Simulation summary

DFT (PBEsol) gives In₃Sn [Pm3̄m] a unit-cell edge length a of 4.690 Å, a mass per unit volume of 7.457 g/cm³ and a nearest-neighbor distance averaged over all atoms of 3.316 Å.
DFT (LDA) predicts that W₂Ti₂S₇Se [P3m1] (+3% equibiaxial strain in (0001)) has an average DOS within approximately ±0.4 eV of the Fermi level of 0.330 states/eV per atom.
DFT (r2SCAN) gives TiPdNiGa [F4̄3m] (constrained to the TiPdNiAl lattice) a magnetization M of 0.00 Bohr magnetons per atom.
LDA+U predicts that Sr₂MnHgO₂Se₂ [Cm] has a maximum atom-resolved spin moment of 4.392 μB.
hybrid DFT (HSE06) predicts that Zn₂CdAl₂ [I4/mmm] has a calculated bandgap of 0.00 eV.
DFT (r2SCAN) predicts that BaTeWO₆ [P3] (remark: doubtful) has a hole effective mass (harmonic mean over directions) of 8.650 m_e.
DFT (PBEsol) gives RbKTl₂BrCl₃ [Pm] a K_0 of 19 GPa.
HSE06+D3 predicts that CO [Pnma] (remark: doubtful: two programs disagree under rVV10) has a unit-cell edge length a of 7.593 Å, a lattice parameter b of 5.824 Å and a unit cell dimension c of 3.952 Å.
DFT (LDA) predicts that LuNi₂B₂C [I4/mmm] (uniaxial strain ε = +1.5% along [001]) has a volume per atom of 10.0 Å³/atom.
DFT (PBEsol) predicts that Co₂Al₃RuCu₂ [I4mm] (remark: doubtful: it relaxed to a cell whose proportions differ from the given one's by over 8%) has a magnetization M of 0.26 Bohr magnetons per atom.
DFT (PBEsol) predicts that PbZn₃TeSe₃ [Pm] has a volume per atom of 26.2 Å³/atom.
GFN1-xTB (tight binding) gives In₃Al₂P₄Sb [R3m] (+1.5% equibiaxial strain in (0001)) an elastic strain energy of 4.168 meV atom⁻¹ and an avg. in-plane stress (+ = tension) of 1.752 GPa.
DFT (PBEsol) predicts that NaInO₂ [R3m] (remark: without LO-TO splitting) has a highest-frequency Γ mode without LO–TO splitting of 476 cm⁻¹.
PBEsol+D3(BJ) predicts that Cs2RbTlCl4 [I4/mmm] (+1% uniaxial strain along [001]) (remark: without LO-TO splitting) has a highest-frequency Γ mode without LO–TO splitting of 151 cm⁻¹.
DFT (LDA) gives Zn2Ge [Fm-3m] an average DOS within approximately ±0.4 eV of the Fermi level of 0.254 states/eV per atom and a frequency of the highest optical mode at Γ in the computed cell of 223.2 cm⁻¹.
DFT (PBEsol) predicts that Ba₆Te₂S₃Se [C2] has a K_0 of 39 GPa.
DFT (r2SCAN) predicts that Fe₃Co₂Ni [P2/m] (remark: doubtful: it relaxed to a cell whose proportions differ from the given one's by over 8%) has a magnetization M of 2.23 Bohr magnetons per atom.
hybrid DFT (HSE06) gives Mg₃ZnSeTe₃ [Cm] (-1.5% equibiaxial strain in (100)) a frequency of the lowest Γ-point optical mode (negative values denote imaginary frequencies) of 41.49 cm⁻¹.
DFT (r2SCAN) gives CdZr [P4/nmm] a ρ_0λ within the basal plane of 11.01 10⁻¹⁶ Ω m² and a bulk resistivity × MFP, c direction of 21.57 10⁻¹⁶ Ω m².
PBEsol+D3(BJ) predicts that BaSrTeBr₂ [P2/m] has a hole effective mass (harmonic mean over directions) of 0.690 m_e and a ΔE_mix vs. R3̄m Sr₂TeBr₂ and R3̄m Ba₂TeBr₂ of 2.324 meV atom⁻¹.
PET-OMat-S (machine-learned potential) gives GeC [R3̄m] (-1.5% equibiaxial strain in (101̄0)) an elastic strain energy of 7.477 meV atom⁻¹ and an avg. in-plane stress (+ = tension) of -6.443 GPa.
r²SCAN+rVV10 gives SnClI [Pnma] (remark: without LO-TO splitting) a highest-frequency Γ mode without LO–TO splitting of 223 cm⁻¹.
PET-OMat-S (machine-learned potential) predicts that B4P2AsSb [P-4m2] has a formation enthalpy of -0.03 eV atom⁻¹.
PET-MAD-S 1.6 (machine-learned potential) gives GaAlBSb₃ [C222₁] (remark: without LO-TO splitting) a highest-frequency Γ mode without LO–TO splitting of 520 cm⁻¹.